First-principles data

the gas-phase reaction [Mg(Me-amd)2]2 → 2 Mg(Me-amd)2 (Me-amd: N,N'-dimethylacetamidinato) was studied in a collision-limit estimate on PBE0-D3(BJ) (remark: not checked against measurements), where its common logarithm of an upper bound on the high-pressure-limit rate constant in s⁻¹ at 200 °C equals 4.9, its common logarithm of an upper bound on the high-pressure-limit rate constant in s⁻¹ at 300 °C equals 7.5 and its common logarithm of an upper bound on the high-pressure-limit rate constant in s⁻¹ at 400 °C equals 9.2.
Within a collision-limit estimate on ωB97M-V//PBE0-D3(BJ), the gas-phase reaction Ta(SiH3)Cl4 → TaCl4 + SiH3 (remark: not checked against measurements) is found to have a common logarithm of an upper bound on the high-pressure-limit rate constant in s⁻¹ at 200 °C of -1.7 and a common logarithm of an upper bound on the high-pressure-limit rate constant in s⁻¹ at 300 °C of 1.7.